Computed values

Within PBEsol, the band of the Si-O stretch of O bonded to Al and Si (mixed with the Al-O stretch of O bonded to Al and Si; one mode per cell) at the reacting site after the step Al-O-H* + HfCl4 → Al-O-HfCl3* + HCl (earlier: AlMe3 monomer binds at O-H and loses Me as CH4, then H2O replaces the grafted group's Me with OH, releasing CH4 (twice)) on SiO2(101) (α-cristobalite, 4.9 single silanols/nm²) (1.6 nm² cell) (remark: the product may have lower forms) is found to have a mean bond distance of the stretching bonds of 1.595 Å.